formula & space group & case & method & volume [Å3/atom] \\
\hline
Li2SnTe3 & Cm & Cm order & SevenNet-0 (machine-learned potential) & 33 \\